DFT results

[LAK on r²SCAN geometries] am-Ga2O3, O atom (bonded to 3 Ga; 2.50 Å from the defect) at an O vacancy holding two H (charge 0; as two H on metals; the missing O was bonded to 3 Ga; nearest metals Ga at 1.7 Å, Ga at 1.9 Å, Ga at 2.1 Å, Ga at 2.9 Å and Ga at 3.2 Å) (remark: such values missed their lab check; a learned potential made the glass): ¹⁷O quadrupole coupling C_Q (eQV_zz/h) = 5.24 MHz
[r²SCAN+rVV10] clean Ru(0001) surface, reaction HfCp(NMe2)3 → Hf(C5H5)(NMe2)2* + NMe2* (HfCp(NMe2)3 = (cyclopentadienyl)tris(dimethylamido)hafnium), simulation cell cross-section 1.01 nm² (remark: crowded by its periodic images): dTS(Hf–N) of the bond cleaved in the reaction = 2.77 Å, minimum possible magnitude of the transition state's imaginary frequency = 218 cm^-1
[transition-state theory on HSE06-D3(BJ)//r²SCAN+rVV10] dried amorphous SiO2 with 1.4 × 10¹⁴ free OH/cm² and strained, exposed surface Si, reaction Si3H8 → SiH2(SiH3)* + SiH3* (opening one of the surface's Si-O bonds), 1.45 nm² supercell, gas pressure 10 Pa (remark: r2SCAN+rVV10 missed its lab check on sticking probabilities; one patch of a glass that a learned potential made; the slab has a lower form; with estimated vibrations): log10 of the net rate per site in s⁻¹ at 150 °C, ignoring competing reactions = -7.7, log10 of the net rate per site in s⁻¹ at 250 °C, ignoring competing reactions = -6.5, log10 of the net rate per site in s⁻¹ at 350 °C, ignoring competing reactions = -5.7, log10 of the net rate per site in s⁻¹ at 450 °C, ignoring competing reactions = -5.2
[r²SCAN+rVV10] monolayer ZrS2 on monolayer GaSe in parallel alignment, on sliding from AbbA BcA to AbbA CaB registry, registry given bottom first, anions in caps, strained to a shared lattice constant a (remark: not checked against measurements; the shear stress is rough): peak interlayer shear stress (out of AbbA BcA stacking) = 336 MPa